Simulation summary

Task: estimate the r2SCAN+rVV10 result for andalusite (Al₂SiO₅) (treated as non-magnetic).
Answer: formation energy -3.2 eV per atom
In experiments on Al2SiO5 (andalusite, Pnnm), the formation enthalpy is -2590.3 kJ/mol, or -3.3558 eV/atom (298 K).

Task: estimate the r2SCAN+rVV10 result for Tl3TaO4 (space group P63).
Answer: formation energy -1.8 eV per atom

Q: What does HSE06+D3 give for AgSbTe2 (space group R-3m)?
A: The formation energy is -0.1 eV per atom.
Experiment gives AgSbTe2 (Fm-3m) a formation enthalpy of -44.5 kJ/mol (298 K, EMF).

Task: estimate the HSE06+D3 result for hexagonal CdHSBr (space group P6₃mc).
Answer: formation energy -0.6 eV per atom

Task: estimate the r2SCAN+rVV10 result for rhombohedral PbSb₂Te₄ (space group R-3m).
Answer: formation energy -0.2 eV per atom

Task: estimate the r2SCAN meta-GGA result for hexagonal intermetallic Au₂InGa₂ (space group P6₃/mmc).
Answer: formation energy -0.3 eV per atom

Q: What does r2SCAN meta-GGA give for La4MgO6Te (space group P4/mmm)?
A: The formation energy is -3.3 eV per atom.

Task: estimate the r2SCAN+rVV10 result for orthorhombic CrSeCl (space group Pmma).
Answer: formation energy -1.1 eV per atom

Task: estimate the r2SCAN meta-GGA result for TiNbRu2 (space group P4/mmm).
Answer: formation energy -0.5 eV per atom

Q: What does HSE06 hybrid DFT give for rhombohedral SrPoO₃ (space group R3c)?
A: The formation energy is -1.8 eV per atom.

Task: estimate the r2SCAN+rVV10 result for GaSbO3 (space group R3m).
Answer: formation energy -1.7 eV per atom

Q: What does r2SCAN meta-GGA give for BaH2SI2 (space group Pnma)?
A: The formation energy is -1.1 eV per atom.

Q: What does r2SCAN+rVV10 give for monoclinic rubidium silver selenide RbAg₃Se₂ (space group C2/m)?
A: The formation energy is -0.5 eV per atom.

Task: estimate the r2SCAN meta-GGA result for Ni3In2S2 (space group R-3m).
Answer: formation energy -0.5 eV per atom

Q: What does r2SCAN meta-GGA give for trigonal Li₂PoCl₆ (space group P-31m)?
A: The formation energy is -1.4 eV per atom.

Q: What does r2SCAN meta-GGA give for SmCuZnAs2 (space group P3m1)?
A: The formation energy is -0.8 eV per atom.

Q: What does r2SCAN+rVV10 give for orthorhombic intermetallic TaPt₂ (space group Immm)?
A: The formation energy is -0.8 eV per atom.

Q: What does r2SCAN+rVV10 give for KNaLi2(CO3)2 (space group P-3)?
A: The formation energy is -2.0 eV per atom.

Task: estimate the r2SCAN+rVV10 result for tetragonal zirconium gold nitride Zr₃AuN (space group I4/mcm).
Answer: formation energy -1.1 eV per atom

Task: estimate the r2SCAN+D4 result for orthorhombic TiOBr₂ (space group Imm2).
Answer: formation energy -2.0 eV per atom

Task: estimate the r2SCAN+rVV10 result for Ag3AsS4 (space group Pmn21).
Answer: formation energy -0.1 eV per atom

Q: What does r2SCAN meta-GGA give for hexagonal intermetallic NaAgBi (space group P6₃/mmc)?
A: The formation energy is -0.2 eV per atom.

Task: estimate the DFT (PBEsol) result for rhombohedral erbium niobium carbide ErNb₄C₅ (space group R-3m).
Answer: formation energy -0.6 eV per atom

Task: estimate the r2SCAN meta-GGA result for cubic intermetallic Pt₄Be₃ (space group Im-3m).
Answer: formation energy -0.7 eV per atom

Q: What does DFT (PBEsol) give for monoclinic NaTe₂O₆ (space group C2/m)?
A: The formation energy is -1.1 eV per atom.

Task: estimate the HSE06 hybrid DFT result for orthorhombic Li₂Be(CN₂)₂ (space group Ccce).
Answer: formation energy -0.6 eV per atom

Task: estimate the r2SCAN+rVV10 result for KRuAs (space group P4/nmm).
Answer: formation energy -0.4 eV per atom

Q: What does r2SCAN+rVV10 give for MnGe3Te4 (space group P3m1)?
A: The formation energy is -0.1 eV per atom.

Task: estimate the r2SCAN meta-GGA result for cubic intermetallic BaPdIn (space group P2₁3).
Answer: formation energy -0.7 eV per atom

Task: estimate the HSE06 hybrid DFT result for cubic intermetallic NbAuZn (space group F-43m).
Answer: formation energy 0.1 eV per atom

Q: What does r2SCAN+rVV10 give for tetragonal ordered In₀.₅Al₀.₅Te (space group I4/mcm)?
A: The formation energy is -0.5 eV per atom.

Task: estimate the DFT-LDA result for Zr2VRe3 (space group R-3m).
Answer: formation energy -0.4 eV per atom